Crystal & Space group & System & Functional & Orientationally averaged effective hole mass (harmonic average) [m_0] \\
\hline
Sn2PbCaO6 & Pmm2 & - & mBJ & 2.286 \\
PbSi3C4 & Cm & on the lattice of SnSi3C4 & GGA-PBEsol & 0.648 \\